First-principles data

Q: What does r²SCAN give for BaRu2Ge2 (Fddd)?
A: The electrons per atom (filled shells, Ge 4p) is 2.8 and the band centre from the Fermi level (filled shells, Ge 4p) is -2.98 eV.

Q: What does r²SCAN give for Ca2NbIr3 (P63/mmc)?
A: The volume is 18.6 Å³/atom.